crystal  space group  case  method  remark  result
zirconium(IV) nitride  R-3m  neutral missing nitrogen atom (VN) (4-fold site), 28-atom cell, N-rich  r2SCAN+rVV10  -  formation energy 2.71 eV
Nb3Cr  Fm-3m  neutral missing niobium atom (VNb) (next to 4 Cr and 4 Nb), 32-atom cell  LAK  -  D(E) averaged from about 0.4 eV below to about 0.4 eV above E_F 1.086 states/eV per atom
TiNiP  Pnma  (001) slab, 10.3 Å film  HSE06 hybrid DFT  doubtful: it includes the strain energy of another functional's geometry  surface energy γ 2.48 J m⁻²
LaAu2Ag2  I4/mmm  -  DFT (PBEsol)  -  atomic volume 21.3 Å^3/atom
Co3RhAs4P4  P1  -  optPBE-vdW  doubtful  average electron effective mass 0.56 m_e
ordered Hf0.5Zr1.5Ni3  Cm  -  r2SCAN meta-GGA  -  density 8.851 g/cm3; mean distance to the closest neighbouring atom 2.451 Å; a 8.530 Å; b lattice parameter 4.940 Å; cell parameter along the c axis 7.163 Å; ∠(a, c) of the conventional cell 90.18 degrees
L10 VIr  -  ruthenium-for-vanadium substitution (Ru(V)), 1 in 16  optB88-vdW  -  D(E) averaged from about 0.4 eV below to about 0.4 eV above E_F 1.022 states/eV per atom
MgY2Se3  -  film, in (001) orientation,, about 9 Å thick (on the ordered crystal's own axes)  HISS  doubtful: this k-mesh is coarse for a metal  work function Φ 1.97 eV
delta-lithium aluminum oxide  -  neutral missing oxygen atom (VO), 40-atom cell, from the pure elements  HSE06 hybrid DFT  doubtful: it includes the strain energy of another functional's geometry  formation energy 7.14 eV
Cd2Si2AsP3  C2  -  DFT (PBEsol)  doubtful  orientationally averaged electronic relative permittivity ε_r,∞ 11.64; orientationally averaged refractive index in the long-wavelength limit 3.412
Sc4ZnN3  P63/mmc  yttrium-for-scandium substitution (YSc) (6-fold site), 4.17% Y  r2SCAN meta-GGA  -  a 3.205 Å; cell parameter along the c axis 24.70 Å; average nearest-neighbor distance at the 6-coordinate dopant site 2.348 Å; ΔV_atom/V_atom 1.107 %
Cr3Si-type Ti3Pt  -  molybdenum-for-titanium substitution (MoTi), 1 in 24  OFR2  -  D(E) averaged from about 0.4 eV below to about 0.4 eV above E_F 1.147 states/eV per atom